Q: What does rev-vdW-DF2 give for the transition state of sulfur in-diffusion at the (100) surface of tungsten (S at 1.2 atoms/nm², between the most stable on-surface site and the most stable site in the 2.15–4.3 Å subsurface region) (remark: the saddle leads to a state with a displaced host atom)?
A: The lower of the two S vibrational frequencies perpendicular to the path (host atoms fixed) is 291 cm⁻¹ and the upper transverse-mode frequency of sulfur in the rigid-lattice approximation is 465 cm⁻¹.

Task: estimate the rev-vdW-DF2 result for the transition state of sulfur in-diffusion at the silicon-terminated NbSi2(10-12) surface (1.0 S/nm², most stable surface site ↔ most stable subsurface site within the top 2.15 Å) (remark: rough, as the saddle is mainly a motion of other atoms; the saddle leads to a state with a displaced host atom).
Answer: lower of the two S vibrational frequencies perpendicular to the path (host atoms fixed) 245 cm⁻¹ and upper transverse-mode frequency of sulfur in the rigid-lattice approximation 355 cm⁻¹

Q: What does r²SCAN give for an excess sulfur atom in a-Ti37Al27C36 (in one cell, at the most stable site, with nearby atoms Ti 2.41, Ti 2.45, Ti 2.47, Ti 2.52, Ti 2.57, Ti 2.66, Al 2.69, Ti 2.86 Å away) (remark: a most stable site has a host atom moved to another place, and a lower one may have been missed; a learned potential made the glass)?
A: The lowest of the three local vibrational mode (LVM) frequencies of S in the frozen host is 250 cm⁻¹, the partial-Hessian vibrational frequency (only the S atom displaced, middle of three modes) is 306 cm⁻¹ and the S vibrational frequency (frozen host, highest of three modes) is 352 cm⁻¹.